Relaxed structures from a DFT study of these cases, among others:
- the reaction 1/2 H2(g) → H(surface) on initially bare Rh(100), after adsorbing 0.9 H per nm²
- the reaction H(g) → H(surface) on initially bare Rh(100), after adsorbing 0.9 H per nm²
- the removal of one surface atom as Rh(g) on initially bare Rh(100), after adsorbing 0.9 H per nm²
- the removal of one surface atom as Rh(g) on bare Rh(100)
- the reaction 1/2 H2(g) → H(surface) on initially bare Rh(100), after adsorbing 3.5 H per nm²
- the reaction H(g) → H(surface) on initially bare Rh(100), after adsorbing 3.5 H per nm²
- the removal of one surface atom as Rh(g) on initially bare Rh(100), after adsorbing 3.5 H per nm²
- the reaction 1/2 H2(g) → H(surface) on initially bare Rh(100), after adsorbing 7.0 H per nm²

They can include metastable forms and reference structures, such as a clean host or a free molecule. Learned potentials proposed many of the starting structures, and made any amorphous part.

The surface at one coverage (HRh80), relaxed in r2SCAN+rVV10 with the first 32 atoms held:
81
Lattice="10.7142 0 0 0 10.7142 0 0 0 27" pbc="T T F"
Rh 1.339 1.339 2
Rh 4.018 1.339 2
Rh 6.696 1.339 2
Rh 9.375 1.339 2
Rh 1.339 4.018 2
Rh 4.018 4.018 2
Rh 6.696 4.018 2
Rh 9.375 4.018 2
Rh 1.339 6.696 2
Rh 4.018 6.696 2
Rh 6.696 6.696 2
Rh 9.375 6.696 2
Rh 1.339 9.375 2
Rh 4.018 9.375 2
Rh 6.696 9.375 2
Rh 9.375 9.375 2
Rh 0 0 3.894
Rh 2.679 0 3.894
Rh 5.357 0 3.894
Rh 8.036 0 3.894
Rh 0 2.679 3.894
Rh 2.679 2.679 3.894
Rh 5.357 2.679 3.894
Rh 8.036 2.679 3.894
Rh 0 5.357 3.894
Rh 2.679 5.357 3.894
Rh 5.357 5.357 3.894
Rh 8.036 5.357 3.894
Rh 0 8.036 3.894
Rh 2.679 8.036 3.894
Rh 5.357 8.036 3.894
Rh 8.036 8.036 3.894
Rh 1.338 1.339 5.787
Rh 4.02 1.339 5.787
Rh 6.696 1.339 5.79
Rh 9.376 1.339 5.79
Rh 1.342 4.02 5.781
Rh 4.015 4.02 5.781
Rh 6.697 4.015 5.787
Rh 9.374 4.015 5.787
Rh 1.34 6.696 5.788
Rh 4.017 6.696 5.788
Rh 6.695 6.696 5.784
Rh 9.376 6.696 5.784
Rh 1.342 9.372 5.782
Rh 4.015 9.372 5.781
Rh 6.697 9.377 5.787
Rh 9.374 9.377 5.787
Rh 2.679 0 7.695
Rh 0.002 2.68 7.697
Rh 2.679 2.678 7.695
Rh 5.356 2.68 7.697
Rh 8.036 2.68 7.701
Rh 0 5.355 7.695
Rh 2.679 5.357 7.696
Rh 5.357 5.355 7.695
Rh 8.036 5.359 7.691
Rh 0 8.037 7.695
Rh 2.679 8.036 7.696
Rh 5.358 8.037 7.695
Rh 8.036 8.033 7.691
Rh 0.002 10.712 7.697
Rh 5.356 10.712 7.697
Rh 8.036 10.713 7.701
Rh 1.343 1.339 9.508
Rh 4.015 1.339 9.508
Rh 6.692 1.34 9.534
Rh 9.38 1.339 9.533
Rh 1.341 4.017 9.508
Rh 4.016 4.017 9.508
Rh 6.691 4.031 9.506
Rh 9.38 4.031 9.506
Rh 1.339 6.696 9.508
Rh 4.019 6.697 9.508
Rh 6.697 6.696 9.507
Rh 9.374 6.696 9.507
Rh 1.341 9.376 9.508
Rh 4.016 9.376 9.508
Rh 6.691 9.362 9.506
Rh 9.38 9.362 9.506
H 8.035 1.337 10.658

The surface at one coverage (H4Rh80), relaxed in r2SCAN+rVV10 with the first 32 atoms held:
84
Lattice="10.7142 0 0 0 10.7142 0 0 0 27" pbc="T T F"
Rh 1.339 1.339 2
Rh 4.018 1.339 2
Rh 6.696 1.339 2
Rh 9.375 1.339 2
Rh 1.339 4.018 2
Rh 4.018 4.018 2
Rh 6.696 4.018 2
Rh 9.375 4.018 2
Rh 1.339 6.696 2
Rh 4.018 6.696 2
Rh 6.696 6.696 2
Rh 9.375 6.696 2
Rh 1.339 9.375 2
Rh 4.018 9.375 2
Rh 6.696 9.375 2
Rh 9.375 9.375 2
Rh 0 0 3.894
Rh 2.679 0 3.894
Rh 5.357 0 3.894
Rh 8.036 0 3.894
Rh 0 2.679 3.894
Rh 2.679 2.679 3.894
Rh 5.357 2.679 3.894
Rh 8.036 2.679 3.894
Rh 0 5.357 3.894
Rh 2.679 5.357 3.894
Rh 5.357 5.357 3.894
Rh 8.036 5.357 3.894
Rh 0 8.036 3.894
Rh 2.679 8.036 3.894
Rh 5.357 8.036 3.894
Rh 8.036 8.036 3.894
Rh 1.339 1.34 5.781
Rh 4.018 1.34 5.781
Rh 6.697 1.34 5.781
Rh 9.375 1.34 5.781
Rh 1.339 4.018 5.788
Rh 4.018 4.018 5.788
Rh 6.696 4.018 5.788
Rh 9.375 4.018 5.788
Rh 1.339 6.695 5.781
Rh 4.018 6.695 5.78
Rh 6.696 6.696 5.781
Rh 9.375 6.696 5.781
Rh 1.339 9.375 5.797
Rh 4.018 9.375 5.797
Rh 6.696 9.375 5.797
Rh 9.375 9.375 5.797
Rh -0.001 0.003 7.705
Rh 2.678 0.002 7.705
Rh 5.357 0.003 7.705
Rh 8.036 0.003 7.706
Rh 0 2.675 7.691
Rh 2.679 2.675 7.691
Rh 5.357 2.675 7.691
Rh 8.036 2.676 7.691
Rh 0 5.361 7.691
Rh 2.679 5.36 7.691
Rh 5.357 5.36 7.691
Rh 8.036 5.361 7.691
Rh 0 8.033 7.705
Rh 2.678 8.033 7.705
Rh 5.356 8.033 7.705
Rh 8.035 8.033 7.705
Rh 1.34 1.363 9.507
Rh 4.018 1.362 9.507
Rh 6.697 1.363 9.507
Rh 9.375 1.364 9.507
Rh 1.339 4.017 9.506
Rh 4.018 4.017 9.506
Rh 6.697 4.018 9.506
Rh 9.375 4.019 9.506
Rh 1.339 6.672 9.507
Rh 4.018 6.672 9.507
Rh 6.696 6.673 9.507
Rh 9.375 6.673 9.507
Rh 1.338 9.375 9.561
Rh 4.017 9.375 9.561
Rh 6.696 9.375 9.561
Rh 9.374 9.375 9.561
H 2.678 9.372 10.69
H 5.356 9.375 10.69
H 8.035 9.376 10.69
H 10.713 9.377 10.69

The surface at one coverage (H8Rh80), relaxed in r2SCAN+rVV10 with the first 32 atoms held:
88
Lattice="10.7142 0 0 0 10.7142 0 0 0 27" pbc="T T F"
Rh 1.339 1.339 2
Rh 4.018 1.339 2
Rh 6.696 1.339 2
Rh 9.375 1.339 2
Rh 1.339 4.018 2
Rh 4.018 4.018 2
Rh 6.696 4.018 2
Rh 9.375 4.018 2
Rh 1.339 6.696 2
Rh 4.018 6.696 2
Rh 6.696 6.696 2
Rh 9.375 6.696 2
Rh 1.339 9.375 2
Rh 4.018 9.375 2
Rh 6.696 9.375 2
Rh 9.375 9.375 2
Rh 0 0 3.894
Rh 2.679 0 3.894
Rh 5.357 0 3.894
Rh 8.036 0 3.894
Rh 0 2.679 3.894
Rh 2.679 2.679 3.894
Rh 5.357 2.679 3.894
Rh 8.036 2.679 3.894
Rh 0 5.357 3.894
Rh 2.679 5.357 3.894
Rh 5.357 5.357 3.894
Rh 8.036 5.357 3.894
Rh 0 8.036 3.894
Rh 2.679 8.036 3.894
Rh 5.357 8.036 3.894
Rh 8.036 8.036 3.894
Rh 1.338 1.339 5.798
Rh 4.017 1.339 5.775
Rh 6.695 1.339 5.798
Rh 9.374 1.339 5.773
Rh 1.338 4.018 5.798
Rh 4.017 4.018 5.774
Rh 6.696 4.018 5.798
Rh 9.374 4.018 5.775
Rh 1.34 6.697 5.798
Rh 4.018 6.696 5.773
Rh 6.697 6.697 5.798
Rh 9.375 6.697 5.775
Rh 1.34 9.375 5.798
Rh 4.018 9.375 5.775
Rh 6.697 9.375 5.798
Rh 9.375 9.375 5.774
Rh 2.685 -0.001 7.698
Rh 5.351 0.001 7.698
Rh 8.042 0 7.698
Rh 10.708 0.001 7.698
Rh 2.683 2.679 7.698
Rh 5.35 2.679 7.698
Rh 8.04 2.679 7.698
Rh 10.707 2.678 7.698
Rh 2.685 5.358 7.698
Rh 5.351 5.357 7.698
Rh 8.042 5.358 7.699
Rh 10.708 5.356 7.698
Rh 2.686 8.035 7.698
Rh 5.352 8.035 7.698
Rh 8.043 8.036 7.698
Rh 10.709 8.036 7.698
Rh 4.016 1.339 9.503
Rh 9.373 1.339 9.502
Rh 4.016 4.018 9.502
Rh 9.374 4.018 9.502
Rh 4.02 6.696 9.502
Rh 9.377 6.696 9.503
Rh 4.019 9.375 9.502
Rh 9.376 9.375 9.502
Rh 1.339 1.339 9.555
Rh 6.695 1.34 9.556
Rh 1.338 4.018 9.555
Rh 6.696 4.018 9.555
Rh 1.339 6.697 9.555
Rh 6.698 6.697 9.555
Rh 1.34 9.375 9.555
Rh 6.697 9.375 9.556
H 1.343 0 10.684
H 6.7 0 10.684
H 1.331 2.678 10.684
H 6.683 2.679 10.684
H 1.343 5.357 10.684
H 6.699 5.357 10.684
H 1.341 8.036 10.684
H 6.7 8.036 10.684

The surface at one coverage (H12Rh80, net moment 4.8 μB), relaxed in r2SCAN+rVV10 with the first 32 atoms held:
92
Lattice="10.7142 0 0 0 10.7142 0 0 0 27" pbc="T T F"
Rh 1.339 1.339 2
Rh 4.018 1.339 2
Rh 6.696 1.339 2
Rh 9.375 1.339 2
Rh 1.339 4.018 2
Rh 4.018 4.018 2
Rh 6.696 4.018 2
Rh 9.375 4.018 2
Rh 1.339 6.696 2
Rh 4.018 6.696 2
Rh 6.696 6.696 2
Rh 9.375 6.696 2
Rh 1.339 9.375 2
Rh 4.018 9.375 2
Rh 6.696 9.375 2
Rh 9.375 9.375 2
Rh 0 0 3.894
Rh 2.679 0 3.894
Rh 5.357 0 3.894
Rh 8.036 0 3.894
Rh 0 2.679 3.894
Rh 2.679 2.679 3.894
Rh 5.357 2.679 3.894
Rh 8.036 2.679 3.894
Rh 0 5.357 3.894
Rh 2.679 5.357 3.894
Rh 5.357 5.357 3.894
Rh 8.036 5.357 3.894
Rh 0 8.036 3.894
Rh 2.679 8.036 3.894
Rh 5.357 8.036 3.894
Rh 8.036 8.036 3.894
Rh 1.339 1.339 5.776
Rh 4.018 1.339 5.776
Rh 6.696 1.339 5.776
Rh 9.375 1.339 5.776
Rh 1.339 4.019 5.792
Rh 4.018 4.02 5.792
Rh 6.697 4.02 5.792
Rh 9.375 4.019 5.792
Rh 1.339 6.696 5.782
Rh 4.018 6.696 5.782
Rh 6.696 6.696 5.782
Rh 9.375 6.696 5.782
Rh 1.339 9.373 5.792
Rh 4.018 9.373 5.792
Rh 6.696 9.373 5.792
Rh 9.375 9.373 5.792
Rh 0 0.007 7.686
Rh 2.678 0.007 7.686
Rh 5.357 0.007 7.686
Rh 8.035 0.007 7.686
Rh 0 2.671 7.686
Rh 2.679 2.671 7.686
Rh 5.357 2.671 7.686
Rh 8.036 2.671 7.686
Rh 0 5.356 7.703
Rh 2.679 5.356 7.703
Rh 5.358 5.356 7.703
Rh 8.036 5.356 7.703
Rh 0 8.036 7.703
Rh 2.679 8.036 7.703
Rh 5.357 8.036 7.703
Rh 8.036 8.036 7.703
Rh 1.339 1.339 9.496
Rh 4.017 1.339 9.496
Rh 6.696 1.34 9.496
Rh 9.375 1.339 9.496
Rh 1.341 3.996 9.547
Rh 4.019 3.996 9.547
Rh 6.698 3.996 9.548
Rh 9.376 3.996 9.547
Rh 1.34 6.697 9.549
Rh 4.019 6.696 9.549
Rh 6.697 6.697 9.55
Rh 9.376 6.696 9.549
Rh 1.34 9.396 9.547
Rh 4.019 9.397 9.548
Rh 6.697 9.397 9.547
Rh 9.376 9.396 9.547
H 0 3.813 10.661
H 2.681 3.8 10.659
H 5.358 3.797 10.659
H 8.037 3.795 10.659
H 0.001 6.697 10.674
H 2.68 6.699 10.674
H 5.357 6.694 10.674
H 8.037 6.698 10.674
H 0 9.585 10.66
H 2.678 9.596 10.658
H 5.358 9.595 10.659
H 8.034 9.599 10.658

The surface at one coverage (H16Rh80, net moment 6.3 μB), relaxed in r2SCAN+rVV10 with the first 32 atoms held:
96
Lattice="10.7142 0 0 0 10.7142 0 0 0 27" pbc="T T F"
Rh 1.339 1.339 2
Rh 4.018 1.339 2
Rh 6.696 1.339 2
Rh 9.375 1.339 2
Rh 1.339 4.018 2
Rh 4.018 4.018 2
Rh 6.696 4.018 2
Rh 9.375 4.018 2
Rh 1.339 6.696 2
Rh 4.018 6.696 2
Rh 6.696 6.696 2
Rh 9.375 6.696 2
Rh 1.339 9.375 2
Rh 4.018 9.375 2
Rh 6.696 9.375 2
Rh 9.375 9.375 2
Rh 0 0 3.894
Rh 2.679 0 3.894
Rh 5.357 0 3.894
Rh 8.036 0 3.894
Rh 0 2.679 3.894
Rh 2.679 2.679 3.894
Rh 5.357 2.679 3.894
Rh 8.036 2.679 3.894
Rh 0 5.357 3.894
Rh 2.679 5.357 3.894
Rh 5.357 5.357 3.894
Rh 8.036 5.357 3.894
Rh 0 8.036 3.894
Rh 2.679 8.036 3.894
Rh 5.357 8.036 3.894
Rh 8.036 8.036 3.894
Rh 1.339 1.339 5.786
Rh 4.018 1.339 5.786
Rh 6.696 1.339 5.786
Rh 9.375 1.339 5.786
Rh 1.339 4.018 5.786
Rh 4.018 4.018 5.786
Rh 6.696 4.018 5.786
Rh 9.375 4.018 5.786
Rh 1.339 6.696 5.786
Rh 4.018 6.696 5.786
Rh 6.696 6.696 5.786
Rh 9.375 6.696 5.786
Rh 1.339 9.375 5.786
Rh 4.018 9.375 5.786
Rh 6.696 9.375 5.786
Rh 9.375 9.375 5.786
Rh 0 0 7.692
Rh 2.679 0 7.692
Rh 5.357 0 7.692
Rh 8.036 0 7.692
Rh 0 2.678 7.692
Rh 2.679 2.679 7.692
Rh 5.357 2.679 7.692
Rh 8.036 2.678 7.692
Rh 0 5.357 7.692
Rh 2.679 5.357 7.692
Rh 5.357 5.357 7.692
Rh 8.036 5.357 7.692
Rh 0 8.036 7.692
Rh 2.679 8.036 7.692
Rh 5.357 8.036 7.692
Rh 8.036 8.036 7.692
Rh 1.34 1.339 9.543
Rh 4.018 1.339 9.543
Rh 6.697 1.339 9.543
Rh 9.375 1.339 9.543
Rh 1.34 4.018 9.543
Rh 4.018 4.018 9.543
Rh 6.697 4.018 9.543
Rh 9.375 4.018 9.543
Rh 1.34 6.696 9.543
Rh 4.018 6.696 9.543
Rh 6.697 6.696 9.543
Rh 9.376 6.696 9.543
Rh 1.34 9.375 9.543
Rh 4.018 9.375 9.543
Rh 6.697 9.375 9.543
Rh 9.375 9.375 9.543
H 0 1.341 10.665
H 2.678 1.341 10.665
H 5.357 1.341 10.665
H 8.036 1.341 10.665
H 0.001 4.019 10.665
H 2.677 4.019 10.665
H 5.358 4.019 10.665
H 8.035 4.019 10.665
H 0 6.698 10.665
H 2.678 6.698 10.665
H 5.357 6.698 10.665
H 8.035 6.698 10.665
H 0 9.376 10.665
H 2.678 9.376 10.665
H 5.357 9.376 10.665
H 8.035 9.376 10.665

The surface at one coverage (H24Rh80, net moment 9.4 μB), relaxed in r2SCAN+rVV10 with the first 32 atoms held:
104
Lattice="10.7142 0 0 0 10.7142 0 0 0 27" pbc="T T F"
Rh 1.339 1.339 2
Rh 4.018 1.339 2
Rh 6.696 1.339 2
Rh 9.375 1.339 2
Rh 1.339 4.018 2
Rh 4.018 4.018 2
Rh 6.696 4.018 2
Rh 9.375 4.018 2
Rh 1.339 6.696 2
Rh 4.018 6.696 2
Rh 6.696 6.696 2
Rh 9.375 6.696 2
Rh 1.339 9.375 2
Rh 4.018 9.375 2
Rh 6.696 9.375 2
Rh 9.375 9.375 2
Rh 0 0 3.894
Rh 2.679 0 3.894
Rh 5.357 0 3.894
Rh 8.036 0 3.894
Rh 0 2.679 3.894
Rh 2.679 2.679 3.894
Rh 5.357 2.679 3.894
Rh 8.036 2.679 3.894
Rh 0 5.357 3.894
Rh 2.679 5.357 3.894
Rh 5.357 5.357 3.894
Rh 8.036 5.357 3.894
Rh 0 8.036 3.894
Rh 2.679 8.036 3.894
Rh 5.357 8.036 3.894
Rh 8.036 8.036 3.894
Rh 1.339 1.336 5.785
Rh 4.018 1.336 5.785
Rh 6.697 1.336 5.785
Rh 9.375 1.336 5.785
Rh 1.339 4.02 5.785
Rh 4.018 4.021 5.785
Rh 6.696 4.02 5.785
Rh 9.375 4.021 5.785
Rh 1.339 6.693 5.785
Rh 4.018 6.693 5.785
Rh 6.696 6.693 5.785
Rh 9.375 6.693 5.785
Rh 1.339 9.378 5.785
Rh 4.018 9.377 5.785
Rh 6.696 9.378 5.785
Rh 9.375 9.377 5.785
Rh 0 0 7.691
Rh 2.679 0 7.691
Rh 5.357 0 7.691
Rh 8.036 0 7.691
Rh 0 2.679 7.673
Rh 2.679 2.679 7.673
Rh 5.357 2.679 7.673
Rh 8.036 2.679 7.673
Rh 0 5.357 7.691
Rh 2.679 5.357 7.691
Rh 5.357 5.357 7.691
Rh 8.036 5.357 7.691
Rh 0.001 8.036 7.673
Rh 2.679 8.036 7.673
Rh 5.358 8.036 7.673
Rh 8.036 8.036 7.673
Rh 1.34 1.358 9.573
Rh 4.019 1.358 9.574
Rh 6.697 1.358 9.574
Rh 9.376 1.359 9.574
Rh 1.34 3.998 9.573
Rh 4.019 3.998 9.573
Rh 6.697 3.998 9.573
Rh 9.376 3.998 9.573
Rh 1.34 6.715 9.574
Rh 4.019 6.715 9.574
Rh 6.697 6.716 9.574
Rh 9.376 6.715 9.573
Rh 1.34 9.355 9.573
Rh 4.019 9.355 9.573
Rh 6.697 9.355 9.573
Rh 9.376 9.355 9.573
H 1.339 0.001 10.624
H 4.018 0 10.624
H 6.697 0.001 10.624
H 9.375 0 10.624
H 1.34 5.357 10.624
H 4.018 5.357 10.624
H 6.697 5.357 10.624
H 9.375 5.358 10.624
H -0.001 1.569 10.654
H 2.678 1.569 10.654
H 5.357 1.569 10.654
H 8.035 1.569 10.654
H 0 3.787 10.654
H 2.678 3.787 10.654
H 5.357 3.787 10.654
H 8.035 3.787 10.654
H 2.678 6.926 10.654
H 5.356 6.926 10.654
H 8.036 6.926 10.654
H 10.713 6.926 10.654
H -0.001 9.144 10.654
H 2.678 9.144 10.654
H 5.356 9.144 10.654
H 8.036 9.144 10.654

The surface at one coverage (H32Rh80, net moment 13.1 μB), relaxed in r2SCAN+rVV10 with the first 32 atoms held:
112
Lattice="10.7142 0 0 0 10.7142 0 0 0 27" pbc="T T F"
Rh 1.339 1.339 2
Rh 4.018 1.339 2
Rh 6.696 1.339 2
Rh 9.375 1.339 2
Rh 1.339 4.018 2
Rh 4.018 4.018 2
Rh 6.696 4.018 2
Rh 9.375 4.018 2
Rh 1.339 6.696 2
Rh 4.018 6.696 2
Rh 6.696 6.696 2
Rh 9.375 6.696 2
Rh 1.339 9.375 2
Rh 4.018 9.375 2
Rh 6.696 9.375 2
Rh 9.375 9.375 2
Rh 0 0 3.894
Rh 2.679 0 3.894
Rh 5.357 0 3.894
Rh 8.036 0 3.894
Rh 0 2.679 3.894
Rh 2.679 2.679 3.894
Rh 5.357 2.679 3.894
Rh 8.036 2.679 3.894
Rh 0 5.357 3.894
Rh 2.679 5.357 3.894
Rh 5.357 5.357 3.894
Rh 8.036 5.357 3.894
Rh 0 8.036 3.894
Rh 2.679 8.036 3.894
Rh 5.357 8.036 3.894
Rh 8.036 8.036 3.894
Rh 1.339 1.339 5.783
Rh 4.018 1.339 5.783
Rh 6.696 1.339 5.783
Rh 9.375 1.339 5.783
Rh 1.339 4.018 5.783
Rh 4.018 4.018 5.783
Rh 6.696 4.018 5.783
Rh 9.375 4.018 5.783
Rh 1.339 6.696 5.783
Rh 4.018 6.696 5.783
Rh 6.696 6.696 5.783
Rh 9.375 6.696 5.783
Rh 1.339 9.375 5.783
Rh 4.018 9.375 5.783
Rh 6.696 9.375 5.783
Rh 9.375 9.375 5.783
Rh 0 0 7.67
Rh 2.679 0 7.67
Rh 5.357 0 7.67
Rh 8.036 0 7.67
Rh 0 2.678 7.67
Rh 2.679 2.678 7.67
Rh 5.357 2.678 7.67
Rh 8.036 2.678 7.67
Rh 0 5.357 7.67
Rh 2.679 5.357 7.67
Rh 5.357 5.357 7.67
Rh 8.036 5.357 7.67
Rh 0 8.035 7.67
Rh 2.679 8.035 7.67
Rh 5.357 8.035 7.67
Rh 8.036 8.035 7.67
Rh 1.34 1.339 9.611
Rh 4.018 1.339 9.611
Rh 6.697 1.339 9.611
Rh 9.375 1.339 9.611
Rh 1.34 4.017 9.611
Rh 4.018 4.017 9.611
Rh 6.697 4.017 9.611
Rh 9.375 4.017 9.611
Rh 1.34 6.696 9.611
Rh 4.018 6.696 9.611
Rh 6.697 6.696 9.611
Rh 9.376 6.696 9.611
Rh 1.34 9.374 9.611
Rh 4.018 9.374 9.611
Rh 6.697 9.374 9.611
Rh 9.376 9.374 9.611
H 1.341 0.002 10.676
H 4.02 0.002 10.676
H 6.698 0.002 10.676
H 9.377 0.002 10.676
H 2.677 1.337 10.676
H 5.355 1.337 10.676
H 8.034 1.337 10.676
H 10.712 1.338 10.676
H 1.341 2.68 10.676
H 4.019 2.68 10.676
H 6.698 2.68 10.676
H 9.376 2.68 10.676
H 2.677 4.016 10.676
H 5.355 4.016 10.676
H 8.034 4.016 10.676
H 10.712 4.016 10.676
H 1.341 5.359 10.676
H 4.02 5.359 10.676
H 6.698 5.359 10.676
H 9.377 5.359 10.676
H 2.677 6.694 10.676
H 5.355 6.695 10.676
H 8.034 6.694 10.676
H 10.712 6.695 10.676
H 1.341 8.037 10.676
H 4.019 8.037 10.676
H 6.698 8.037 10.676
H 9.376 8.037 10.676
H 2.677 9.373 10.676
H 5.355 9.373 10.676
H 8.034 9.373 10.676
H 10.712 9.373 10.676
